HfBiSb (P4/nmm, #129), superlattice with 1/1 periodicity by PBEsol -> V/N 25.2 Å³/atom
HfZrCu2SnSiP2 (P-4m2, #115), superlattice with 2/2 periodicity by HSE06 -> V/N 16.2 Å³/atom
Sn3Se (Pmm2, #25) by PBEsol -> V/N 26.9 Å³/atom
MnPtNi6 (P4/mmm, #123), superlattice with 1/1 periodicity by LDA -> V/N 10.8 Å³/atom
Cs2Au2TeSe (Amm2, #38), superlattice with 1/1 periodicity by PBEsol -> V/N 38.4 Å³/atom
In3P2As (I-4m2, #119) by PBEsol -> V/N 26.3 Å³/atom
Mn4Fe2AlGa (Pmmm), 1 + 1 superlattice by PBEsol -> V/N 11.6 Å³/atom
NiIr2Si2 (P-3m1, #164) by HSE06 -> V/N 13.3 Å³/atom
BaLaCuSe3 (P21/m) by r2SCAN -> V/N 29.4 Å³/atom
Pd2In3 (P-3m1, #164) by PET-OMat-S (machine-learned potential) -> V/N 20.8 Å³/atom
Th2CuAgAsPO2 (Pm, #6), superlattice with 2/2 periodicity by r2SCAN -> V/N 17.1 Å³/atom
BaLiAs (Cmcm, #63) by r2SCAN -> V/N 31.5 Å³/atom
SrMgNi2Si2 (P-3m1, #164) by SevenNet-0 (machine-learned potential) -> V/N 17.5 Å³/atom
MnRhZn2 (P4/mmm, #123) by r2SCAN -> V/N 13.8 Å³/atom
Cu2CdGeSe2S2 (Fmm2, #42), superlattice with 1/1 periodicity by r2SCAN -> V/N 21.4 Å³/atom
BaCdBiH (P4/nmm, #129) by PBEsol+D3(BJ) -> V/N 23.3 Å³/atom